First-principles data

crystal; symmetry; case; functional; remark; result
free-standing (011) slab of polar orthorhombic (Pca21) Hf0.5Zr0.5O2 with 8 cation layers; -; polar axis c, Hf and Zr in alternate planes, at -3% biaxial strain, with 1 × (OH⁻ added on the positive face and H⁺ added on the negative face) per 35 Å² cell; one-shot HSE06 on r2SCAN+rVV10 orbitals and geometries; "not checked against measurements; sensitive to the arrangement of H; the k-mesh can miss a band edge"; "IE (positive polar face) 7.47 eV; E_vac − E_VBM at the negative polar surface 6.57 eV; E_vac − E_CBM at the positive polar face 2.31 eV; electron affinity of the negative polar surface 1.40 eV; calculated energy band gap (counting any surface states) 5.17 eV"
an isolated pair of neutral Pd and Ba atoms; -; lowest electronic state found, head-on collision, by centre-of-mass energy; scalar-relativistic CCSD(T); not checked against measurements; "closest-approach distance at 1 eV 1.906 Å; closest-approach distance at 3 eV 1.829 Å; closest-approach distance at 10 eV 1.670 Å; closest-approach distance at 30 eV 1.467 Å; closest-approach distance at 100 eV 1.214 Å; closest-approach distance at 300 eV 0.982 Å"
wurtzite GaN; -; Ge replacing N, charge +2, spin 3/2, about C3v symmetry, nucleus: Ga with 3 N at 1.90 Å and 1 Ge at 2.39 Å, 2.39 Å from the atom with the most spin, mean of 3 alike; r2SCAN on HSE06 geometries; -; "nuclear quadrupole coupling constant (NQCC) of gallium-69 50.0 MHz; atomic spin population (Voronoi partitioning) 0.127 electrons"
clean Pt(111) surface; -; Mo(C6H6)2 adsorbed, 1.07 nm² periodic slab model; transition-state theory on optB88-vdW//r2SCAN+rVV10; "not checked against measurements; crowded by its periodic images; its electronic state is in doubt; the adsorbed molecule has a nearly broken bond"; "molecular desorption activation energy from the local Arrhenius slope at 250 °C 2.85 eV; decadic logarithm of the molecular desorption rate constant in s⁻¹ at 150 °C -14.5; decadic logarithm of the molecular desorption rate constant in s⁻¹ at 250 °C -8.0; decadic logarithm of the molecular desorption rate constant in s⁻¹ at 350 °C -3.6; decadic logarithm of the molecular desorption rate constant in s⁻¹ at 450 °C -0.5"
first saddle point along the B–N bond-breaking path for B(OH)2-NHSiH3 (SiBN cluster model) + F⁻ in water; -; "3 further explicit waters, etchant at 1 mol/L, associative path; at this point: B-F forms"; ωB97M-V/SMD//B3LYP-D4; -; "Wiberg bond index (WBI) for the B-N bond to the departing group 0.92; IAO atomic charge at the B centre 0.86 e; intrinsic atomic orbital (IAO) charge of the departing nitrogen -1.05 e; Wiberg bond order of the B–F bond being formed 0.30"
acid dissociation [Cu(SO4)(H2O)5] ⇌ [Cu(SO4)(OH)(H2O)3]⁻ + H2O + H⁺ in aqueous solution; -; ligand, in any protonation state: sulfate; PBE0-D3(BJ)/SMD//B3LYP-D4 with no outer waters and a literature proton hydration energy; "the same calculation in ωB97M-V/SMD missed its lab check; the method's mean absolute error on like measurements is 4.1 log units"; pKa value at 25 °C 8.0
the reaction N2H4* → 2 NH2* on Mo(110) precovered with 3.6 Br per nm²; -; 1.12 nm² cell; r2SCAN+rVV10//rev-vdW-DF2; not checked against measurements; reaction energy with each species adsorbed separately -2.69 eV
RhCl(CO)* → RhCl* + CO* on Rh(111) precovered with 3.0 Cl atoms/nm²; -; periodic surface cell of 1.01 square nanometres; optB88-vdW//rev-vdW-DF2; "the same calculation in rev-vdW-DF2 missed its lab check on clean surfaces' barriers; the saddle has no imaginary mode on a rigid slab"; "reaction barrier measured from the adsorbed reactant 0.76 eV; transition-state energy relative to the separately adsorbed products 0.21 eV; transition-state energy relative to that on the clean surface, both referenced to the gas phase 0.22 eV"
t-ZrO2 (P42/nmc); -; lattice-matched to the polar phase's (111) plane under +1% biaxial strain, in its own preferred orientation by energy; r2SCAN+rVV10; this method missed its lab check; total energy relative to the ferroelectric orthorhombic (Pca2_1) film 26.2 meV per formula unit
am-InGaZnO4; -; 24 Ga atoms, melt-quench model no. 8, without defects; DFT (r2SCAN); "not checked against measurements; a learned potential made the glass"; "standard deviation of the initial-state Ga 1s core-level shift across atoms 0.28 eV; minimum initial-state Ga 1s binding energy shift relative to the mean -0.55 eV; initial-state EB,max − ⟨EB⟩ for the Ga 1s level of these atoms 0.49 eV"
the gas-phase reaction Al(Me-amd)(CH3)2 → Al(CH3NC(CH2)NCH3)(CH3) + CH4; -; Me-amd: N,N'-dimethylacetamidinate; PBE0-D3(BJ); not checked against measurements; "enthalpy change for the reaction at 298 K 139.2 kJ mol⁻¹; entropy of reaction at 298 K and 1 bar 119 J/(mol K)"
PF3 adsorbed on O-precovered Ru(0001) with 7.5 O atoms per nm²; -; periodic surface cell of 1.59 square nanometres; RPBE//rev-vdW-DF2; "the same calculation in rev-vdW-DF2 missed its lab check on clean surfaces; the clean surface's cell may differ in width"; shift in adsorption energy vs. the clean surface (positive if weaker) 0.36 eV
hydroxylated α-Al2O3(0001), with 15.3 bridging OH per nm²; -; "band of the bend of OH bonded to two Al (mixed with the bend of OH bonded to two Al and Hf; the lower in wavenumber of 2 such; 3 modes per cell) at the reacting site after the step O-H* + HfI4 → O-HfI3* + HI, 1.4 nm² cell"; r2SCAN+rVV10; "not checked against measurements; the product may have lower forms"; IR band intensity per simulation cell (electric field along the surface normal) 35 km/mol
Si0.75Ge0.25(001) 2×1 surface with spectator H adatoms away from the reaction site; -; reaction SiH2Cl2(g) → SiH2Cl* + Cl* (dissociative adsorption) at the two atoms of one dimer (bare Si and bare Si), 2.41 nm² simulation cell; r2SCAN+rVV10; one random arrangement of the alloy; "change in activation energy on including ZPE, with the adsorbed state as the initial state -0.01 eV; zero-point energy correction to the transition-state energy relative to the separated reactants 0.00 eV; ZPE correction to the adsorption energy of the unreacted adsorbed state 0.01 eV; ZPE contribution to the overall reaction energy, from the separated reactants to the product 0.02 eV"
reaction Ni(dmap)2(g) + 2 SiH3CH3(g) → NiSi2(s) + CH3N(CH3)CH2C(CH3)O(g) + CH3NCH2(g) + HCHO(g) + C2H2(g) + 5 H2(g) + 2 CH3(g); -; dmap: 1-dimethylamino-2-propoxide; ωB97M(2) with measured sublimation enthalpies and rev-vdW-DF2's formation energy of the solid; the same calculation in ωB97M-V missed its lab check; 298 K reaction enthalpy 8.60 eV
rutile TiO2; P42/mnm; interstitial H atom adjacent to an interstitial H atom, defect charge +1, electron spin 1/2, point symmetry ~C1; hybrid DFT (HSE06); this charge is never the stable one; "total spin population on the H atoms 0.00 electrons; total spin population on the O atoms 0.05 electrons; total spin population on the Ti atoms 0.95 electrons"